{"compound": "Nd₂MnPdO₆", "space_group": "P2₁/c", "method": "r²SCAN+U", "heat of formation [eV per atom]": -2.58}